{"formula": "Pb4As", "sg": "I4/mmm", "xc": "MACE-MPA-0 (machine-learned potential)", "E_form [eV atom⁻¹]": 0.05}